Formula  Symmetry  Case  Functional  Remark  Result
Ge(100)-(2×1):H with H–Ge–Ge–H dimers  -  N atom (in C4H13N2Si; bonded to 2 C and Si; one of 2 alike) of the adsorbed product of the step Ge-H* + SiH(NMe2)3 → Ge-SiH(NMe2)2* + HNMe2, adsorption density 0.78 nm⁻²  r2SCAN ΔSCF on r2SCAN+rVV10 geometries  not checked against measurements; the product may have lower forms  N 1s XPS chemical shift vs. gas-phase SiH[N(CH3)2]3 (N bonded to 2 C and Si) -0.87 eV; initial-state shift ΔE_init(N 1s) relative to N bonded to 2 C and Si in a free SiH(NMe2)3 molecule 0.78 eV; final-state effect in the N 1s core-level binding energy shift with respect to N coordinated to 2 C and Si in gas-phase 3DMAS -1.65 eV
wurtzite GaN  P63mc  Al on Ga's site next to Al on Ga's site, charge 0, atom: N with 2 Al at 1.90 to 1.91 Å and 2 Ga at 1.96 Å, 1.9 Å from the defect  r2SCAN ΔSCF  such values missed their lab check  ΔBE(N 1s) vs. defect-free bulk -0.14 eV; initial-state component of the nitrogen 1s XPS chemical shift, referenced to the defect-free host -0.38 eV; core-hole screening component of the nitrogen 1s XPS chemical shift vs. the defect-free crystal 0.24 eV
clean α-Al2O3(0001)  -  N atom (bonded to H, C and Si, and to Al of the surface; one of 2 alike) of intact adsorbed SiH2(NHtBu)2, adsorption density 0.73 nm⁻²  PBEsol ΔSCF on r2SCAN+rVV10 geometries  not checked against measurements; partly dissociated, with a bond stretched by over 18%; a bond of the surface opens  core-level N 1s binding-energy shift (relative to N bonded to H, C and Si in gaseous SiH2(NHtBu)2) -0.12 eV
h-BN  P63/mmc  oxygen substituting for nitrogen complexed with antisite nitrogen on the boron sublattice, at the measured lattice, charge -1, atom: N with 2 N at 1.46 to 1.47 Å, part of the defect  r2SCAN ΔSCF  such values missed their lab check  ΔBE(N 1s) vs. defect-free bulk -2.04 eV; initial-state component of the nitrogen 1s XPS chemical shift, referenced to the defect-free host -1.51 eV; core-hole screening component of the nitrogen 1s XPS chemical shift vs. the defect-free crystal -0.53 eV
non-crystalline Ta2O5 carrying 4.7 OH per nm² of surface  -  N atom (in C8H19N2Ta; bonded to 2 C and Ta) of the adsorbed product of the step O-H* + O-Ta(NtBu)(NEt2)2* → (O)2Ta(NtBu)(NEt2)* + HNEt2 (earlier: Ta(NtBu)(NEt2)3 binds at O-H and loses NEt2 as HNEt2), adsorption density 0.79 nm⁻²  r2SCAN ΔSCF on r2SCAN+rVV10 geometries  not checked against measurements; one small patch, and a learned potential made the glass; the surface is metastable, as it has a lower form; the product may have lower forms  N 1s chemical shift referenced to N bonded to 2 C and Ta in gaseous tert-butylimidotris(diethylamido)tantalum -0.41 eV; initial-state part of the N 1s shift (relative to N bonded to 2 C and Ta in gaseous Ta(NtBu)(NEt2)3) 0.52 eV; final-state (screening) part of the N 1s shift (relative to N bonded to 2 C and Ta in gaseous Ta(NtBu)(NEt2)3) -0.93 eV
hydroxylated (010) face of beta-Ga2O3 bearing 5.8 terminal and 5.8 bridging OH groups per square nanometer  -  N atom (in C8H26HfN4; bonded to H, 2 C and Hf; donating an H bond to O; one of 2 alike) of reacted Hf(NMe2)4 (turned into C8H26HfN4 (with H2 from the slab, on O)), adsorption density 0.73 nm⁻²  HSE06 ΔSCF on r2SCAN+rVV10 geometries  not checked against measurements; other products may be lower  N 1s binding energy minus that of N bonded to 2 C and one Hf in Hf(NMe2)4 gas 1.82 eV
bare hexagonal La2O3(0001)  -  N atom (bonded to 2 C and Si, and to La of the surface; one of 2 alike) of intact adsorbed SiMe2(NMe2)2, coverage 0.83 per nm²  PBEsol ΔSCF on r2SCAN+rVV10 geometries  not checked against measurements; a little less sure, as it converged slowly  ΔE_b(N 1s) vs. N bound to 2 C and one Si in gaseous (CH3)2Si[N(CH3)2]2 -1.60 eV
bare (010) surface of NiSi (space group Pnma, b < a and b < c)  -  N atom (bonded to 2 C and W, and to Si of the surface; one of 2 alike) of intact adsorbed W(NtBu)2(NMe2)2, adsorption density 0.44 nm⁻²  PBEsol ΔSCF on r2SCAN+rVV10 geometries  not checked against measurements; the thin slab distorts; the surface is metastable, as it has a lower form; partly dissociated, with a bond stretched by over 18%  core-level N 1s binding-energy shift (relative to N bonded to 2 C and W in gaseous W(NtBu)2(NMe2)2, after adding the adsorbate-free surface's work function) 0.56 eV
zircon-type HfSiO4  -  antisite silicon on the hafnium sublattice complexed with nitrogen substituting for oxygen, charge +3, atom: N with 2 O at 1.46 Å, 1 Si at 1.85 Å and 1 Hf at 2.91 Å, part of the defect  PBEsol ΔSCF on r2SCAN geometries  such values missed their lab check  N 1s binding energy minus that of nitrogen substituting for oxygen in charge state -1 7.75 eV
non-crystalline SiO2 carrying 4.1 OH per nm² of surface  -  N atom (in C6H18N3Sn; bonded to 2 C and Sn; one of 3 alike) of the adsorbed product of the step O-H* + Sn(NMe2)4 → O-Sn(NMe2)3* + HNMe2, adsorption density 0.69 nm⁻²  HSE06 ΔSCF on r2SCAN+rVV10 geometries  not checked against measurements; one small patch, and a learned potential made the glass; the surface is metastable, as it has a lower form; the product may have lower forms  N 1s core-level shift relative to N bonded to 2 C and Sn in gas-phase Sn(NMe2)4 0.59 eV
aminated monoclinic HfO2(001) slab with 3.8 NH2 and 3.8 OH per nm², both in bridge sites  -  N atom (in C8H25HfN4; bonded to 2 C and Hf; one of 3 alike) of reacted Hf(NMe2)4 (turned into C8H25HfN4 (with H from the slab, on N and O)), adsorption density 0.95 nm⁻²  PBEsol ΔSCF on r2SCAN+rVV10 geometries  not checked against measurements; the surface is metastable, as it has a lower form; other products may be lower  N 1s binding energy minus that of N bonded to 2 C and one Hf in Hf(NMe2)4 gas -0.93 eV
wurtzite AlN  -  aluminum vacancy complexed with hafnium substituting for aluminum, charge -2, atom: N with 3 Al at 1.78 to 1.80 Å, 2.1 Å from the defect  HSE06 ΔSCF on r2SCAN geometries  such values missed their lab check  ΔBE(N 1s) vs. defect-free bulk -2.69 eV
coherent epitaxial film of Al0.25Ga0.75N on the (0001) surface of GaN  -  N atom (bonded to 4 Ga at 1.95 to 2.08 Å; 3.0 Å from the defect's centre; 6.2 Å into the GaN from the interface at the N face (000-1) of GaN) at an N vacancy (charge -1; 6.2 Å into the GaN from the interface at the N face (000-1) of GaN) in a stack  r2SCAN ΔSCF on HSE06 geometries  atoms' shifts narrowly missed their lab check; one small model of the interface; the alloy is an ordered stand-in  N 1s core-level shift relative to the same atom in the defect-free structure -0.41 eV
bare TiSi2 (001) substrate (C54 phase)  -  N atom (in C6H18HfN3; bonded to 2 C and Hf) of reacted HfCp(NMe2)3 (split into C6H18HfN3 (on Si and Ti) and C5H5 (on Ti)), adsorption density 0.64 nm⁻²  PBEsol ΔSCF on r2SCAN+rVV10 geometries  not checked against measurements; the thin slab distorts; the surface is metastable, as it has a lower form; other products may be lower; the hole is probably overscreened in this small cell; a charge-transfer final state, so the main line may lie higher  core-level N 1s binding-energy shift (relative to N bonded to 2 C and Hf in gaseous HfCp(NMe2)3, a mean over 3 such atoms, after adding the adsorbate-free surface's work function) -0.96 eV
bare Si(100), with buckled dimers (p(2×2))  -  N atom (bonded to 2 C and Ta, and to Si of the surface; one of 2 alike) of intact adsorbed Ta(NtBu)(NEt2)3, coverage 0.42 per nm²  PBEsol ΔSCF on r2SCAN+rVV10 geometries  not checked against measurements; at best metastable, as a reacted form is lower  N 1s chemical shift referenced to N bonded to 2 C and Ta in gaseous tert-butylimidotris(diethylamido)tantalum 1.19 eV
bare m-ZrO2(-111) surface  -  N atom (bonded to 2 N, and to Zr of the surface) of intact adsorbed benzotriazole, adsorption density 0.75 nm⁻²  HSE06 ΔSCF on r2SCAN+rVV10 geometries  not checked against measurements; less sure, as electrons probably drifted into a level that the hole pulls down  core-level N 1s binding-energy shift (relative to N bonded to 2 N in gaseous benzotriazole) 0.74 eV
SiO2/Si3N4  -  N atom (bonded to 3 Si at 1.73 to 1.79 Å; 2.5 Å from the defect's centre; 3.2 Å into the amorphous Si3N4 from the interface) at interstitial O (charge -2; 2.6 Å into the amorphous Si3N4 from the interface) in a stack  HSE06 ΔSCF  atoms' shifts narrowly missed their lab check; one small model of the interface  N 1s core-level shift relative to the same atom in the defect-free structure -2.10 eV
clean Al(111) surface  -  N atom (bonded to N, and to 3 Al of the surface) of intact adsorbed N2O, adsorption density 0.91 nm⁻²  r2SCAN ΔSCF on r2SCAN+rVV10 geometries  not checked against measurements; at best metastable, as a reacted form is lower  N 1s XPS BE shift (ref. N bonded to N in N2O gas, adsorbate-free surface WF added) -6.50 eV; initial-state component of the N 1s binding-energy shift with respect to N bonded to one other N in the free N2O molecule (vacuum-referenced by adding the adsorbate-free surface's work function) -1.51 eV; final-state term of the N 1s CLS (ref. N bound to N in gas-phase N2O, adsorbate-free surface WF added) -4.99 eV